Computed values

## Ag₂CuSbSe₄ [#121]
r2SCAN+rVV10 results
remark: without LO-TO splitting
ω_max(Γ): 217 1/cm

## scheelite-type calcium selenate, n-type carriers
HSE06 + SOC results
S (900 K, doping 1e+18 cm⁻³): -555 μV/K
S (900 K, doping 1e+19 cm⁻³): -358 μV/K
S (900 K, doping 1e+20 cm⁻³): -174 μV/K

## ilmenite-type manganese metastannate [#148], at 600 K
r2SCAN+U results
a-axis lattice thermal conductivity of a single 100 nm grain: 3.3 W/m·K
b-axis lattice thermal conductivity of a single 100 nm grain: 3.3 W/m·K
intragrain lattice thermal conductivity along c for a grain size of 100 nm: 2.4 W/m·K

## BaPt(PO₄)₂ [#12]
r2SCAN results
maximum polar LO phonon wavenumber: 1178 1/cm

## AgSn₂TeS₃ [#166]
HSE06 + SOC results
intrinsic carrier concentration n_i at room temperature: 2.1e+15 per cm³
intrinsic carrier concentration n_i at T = 600 K: 1e+18 per cm³
intrinsic carrier concentration n_i at T = 900 K: 1e+19 per cm³

## NiTi₂O₅ [#15]
r2SCAN+U results
rms displacement of O along the a axis at 298 K: 0.075 Å
rms displacement of O along the b axis at 298 K: 0.070 Å
√⟨u_c²⟩ of O at 298 K: 0.074 Å

## Sn₃(P₂O₇)₂ [#14], at 600 K
r2SCAN results
phonon frequency below which 50% of the heat is carried: 36 1/cm
phonon frequency below which 90% of the heat is carried: 246 1/cm

## monoclinic RbTaO3 [C2/m], electrons
r2SCAN + SOC results
remark: The electrons are so heavy that they may hop rather than move in bands, which the calculation assumes
S (300 K, doping 1e+18 cm⁻³): -661 μV/K
S (300 K, doping 1e+19 cm⁻³): -463 μV/K
S (300 K, doping 1e+20 cm⁻³): -266 μV/K
S (300 K, doping 1e+21 cm⁻³): -73 μV/K

## BaAgScSe₂S [#63], n-type carriers
HSE06 + SOC results
S (300 K, doping 1e+18 cm⁻³): -458 μV/K
S (300 K, doping 1e+19 cm⁻³): -264 μV/K
S (300 K, doping 1e+20 cm⁻³): -104 μV/K
S (300 K, doping 1e+21 cm⁻³): -34 μV/K

## scheelite-type calcium molybdate [#88], Ca 2p core level, reference: calcium, in space group 225
r2SCAN results
core-level binding energy referenced to the VBM: 344.10 eV
core-level shift: -2.10 eV
core-level shift excluding final-state screening: -4.87 eV
core-hole screening contribution to the binding energy shift: 2.77 eV

## VP₂S₆ [#1], at 300 K
r2SCAN+rVV10 results
phonon frequency below which 50% of the heat is carried: 55 1/cm
phonon frequency below which 90% of the heat is carried: 107 1/cm

## BiNiF₅ [#15]
r2SCAN+U results
remark: without LO-TO splitting
ω_max(Γ): 530 1/cm